DFT results

PBE gives CuZnSe<sub>2</sub> (space group R3m) a bulk modulus of 55 GPa.
PBE predicts that ZnSiN<sub>2</sub> (space group R3m) has a bulk modulus of 168 GPa.
SevenNet-0 (machine-learned potential) gives Al<sub>12</sub>P<sub>9</sub>SbAs<sub>2</sub> (space group Cm) a bulk modulus of 82 GPa.
MACE-MPA-0 (machine-learned potential) gives SnGeSi<sub>4</sub>O<sub>12</sub> (space group C2) a bulk modulus of 34 GPa.